Computed values

Crystal  Symmetry  Method  Result
tetragonal intermetallic CaRhIrGa2  P4/nmm  r²SCAN  stiffness coefficient c11 166 GPa; stiffness coefficient c12 87.6 GPa; stiffness coefficient c13 114 GPa; stiffness coefficient c33 170 GPa; stiffness coefficient c44 30.2 GPa; stiffness coefficient c66 38.0 GPa
cubic intermetallic Sc11Fe4  Fm-3m  r²SCAN  calculated VBM–CBM gap 0.0 eV
monoclinic Cs2Be2O3 (cesium beryllium oxide)  P21/c  r²SCAN  minimum Be–O interatomic distance 1.49 Å; minimum Cs–O interatomic distance 3.00 Å
Zn2(HPO3)2·5H2O  P-1  r²SCAN  B0 27 GPa